Computed values

| Compound | Symmetry | Case | Functional | Volume per atom [Å³ per atom] |
|---|---|---|---|---|
| Sn2SeTe | P4/mmm, #123 | biaxially strained by +1.5% in the (100) plane | DFT (LDA) | 28.5 |